Computed values

At the PBEsol+DMFT level, rhombohedral Mo2PtTe3Se3 in R3, #146 shows a largest local d moment surviving at long times in the paramagnet of 0.864 μB, a maximum instantaneous local moment of a d shell of 2.051 μB and a quasiparticle mass enhancement of 1.681.
According to DFT (r2SCAN), InGa3Al4N8 in P3m1 (+2.25% uniaxial strain along [0001], other dimensions held) has a hole conductivity effective mass (directional harmonic mean) of 0.778 m₀, an E(ε) − E(0) of 6.849 meV atom⁻¹ and an axial stress under uniaxial loading (tensile positive) of 8.619 GPa.
According to DFT (r2SCAN), monoclinic GaIn5N5As in Cm, #8 ((001)-plane biaxial strain: -1%) has a DOS near EF (about ±0.4 eV) of 0.066 states/eV per atom, an E(ε) − E(0) of 2.047 meV atom⁻¹ and an avg. in-plane stress (+ = tension) of -1.938 GPa.
According to HISS, stannite Cu2HgGeS4 in I-42m (-2% biaxial strain in the (110) plane) has a calculated band-gap energy of 1.61 eV. Experiment gives unstrained Cu2HgGeS4 (high-temperature orthorhombic, Pmn21) a band gap of 1.6 eV.
According to hybrid DFT (HSE06), Pt3PdNi4 in Pmm2 has a calculated band-gap energy of 0.00 eV.
According to hybrid DFT (HSE06), orthorhombic Zn2Co3B2 in Cmmm, #65 (AFM stacking of FM (100) layers) has a net magnetization of 0.00 μB/atom.
At the sX-LDA level, orthorhombic HRhS2 in Pmn21, #31 ((010)-plane biaxial strain: +0.8%) shows a calculated band-gap energy of 1.32 eV.
At the DFT (PBEsol) level, TaRhNi4 in F-43m (remark: without LO-TO splitting) shows a top zone-centre optical mode of 441 1/cm.
At the DFT (r2SCAN) level, hexagonal AlCr2TaC2 in P63/mmc, #194 shows a DOS near EF (about ±0.4 eV) of 0.331 states/eV per atom, a spin polarization near the Fermi level of 9.57 %, a Voigt–Reuss–Hill shear modulus of 113.4 GPa, an E_VRH of 281.5 GPa, an elastic constant C11 of 347.1 GPa and an elastic constant C12 of 123.0 GPa.
According to DFT (r2SCAN), monoclinic Zn3Au2Sc2 in C2/m, #12 has a DOS near EF (about ±0.2 eV) of 0.492 states/eV per atom.
According to PET-MAD-S 1.6 (machine-learned potential), tetragonal Co2YSi2 in I4/mmm, #139 (pressurized to 10 GPa) has an average volume per atom of 13.5 Å^3/atom.
According to DFT (r2SCAN), orthorhombic V5Si in Cmmm, #65 ((001)-plane biaxial strain: +1%) has an average volume per atom of 13.2 Å^3/atom.
According to rVV10, InAlTeS2 in Cm has a cell parameter a of 20.56 Å, a lattice parameter b of 3.971 Å, a c lattice constant of 6.538 Å, a crystal density of 4.163 g/cc, a ⟨dNN⟩ of 2.422 Å and a cell angle beta (conventional cell) of 94.69 degrees.
According to AM05, trigonal Ru2Mo3V4 in P-3m1, #164 (pressurized to 4 GPa) has a DOS near EF (about ±0.2 eV) of 0.689 states/eV per atom.
At the PBEsol+D3(BJ) level, triclinic AgC2S2O6F6 (silver(II) triflate) in P-1, #2 shows a DOS near EF (about ±0.4 eV) of 0.142 states/eV per atom.
According to DFT (r2SCAN), tetragonal Zn3Sn3Se5Te in P4mm, #99 has a DOS near EF (about ±0.4 eV) of 0.175 states/eV per atom.
According to hybrid DFT (HSE06), orthorhombic GaAl2LuN4 in Cmmm, #65 has a formation enthalpy of -0.98 eV/atom.
According to hybrid DFT (HSE06), rhombohedral GaCr3Mn2S8 in R-3m, #166 (remark: not the ground state) has an average volume per atom of 18.8 Å^3/atom.
At the DFT (PBEsol) level, cubic Pd12Mo in Im-3, #204 shows a minimum optical phonon frequency ω_min at the Γ point (imaginary modes negative) of 79.28 1/cm.
According to DFT (r2SCAN), monoclinic In5Au6 in C2/m, #12 (uniaxially strained by -1.5% along [100]) has a longest Au bond length in the first coordination shell of 3.654 Å and a mean lateral strain ε_lat of 0.676 %.
At the DFT-LDA level, tetragonal InLiGeSe4 in I-4, #82 (remark: doubtful: it includes the strain energy of another functional's geometry) shows a formation enthalpy of -0.56 eV/atom.
At the TPSS level, VPd3 in Fmmm shows a calculated band-gap energy of 0.00 eV.
According to DFT (PBEsol), monoclinic ordered Al0.5In0.5TaO4 in Cm, #8 (using the InFeTa2O8 cell parameters) has a calculated band-gap energy of 3.85 eV.
At the hybrid DFT (HSE06) level, monoclinic Sn3Ru7 in C2/m, #12 shows a calculated band-gap energy of 0.00 eV.